* polar orthorhombic hafnium oxide in Pca2₁, Hf-site Ti complexed with interstitial O, charge +1, spin 1/2, about C1 symmetry, nucleus: Ti with 8 O at 1.91 to 2.70 Å, part of the defect, 2.16 Å from the atom with the most spin: PBEsol on HSE06 geometries (remark: this charge is never the stable one; the electron may be partly the host's own) Voronoi spin population of the atom -0.008 electrons
* 4H-silicon carbide, Si-site Sc complexed with Si-site Sc, 4H polytype, charge -1, spin 1/2, on the quasi-cubic site of Si and the quasi-cubic site of Si, about C1 symmetry, nucleus: Si with 4 C at 1.81 to 1.89 Å, 1.81 Å from the atom with the most spin, mean of 2 alike: r2SCAN on HSE06 geometries Voronoi spin population of the atom -0.001 electrons